In2AgZn [Pm] / PBEsol / min. optical phonon freq. at Γ (imag. as negative) 60.18 cm-1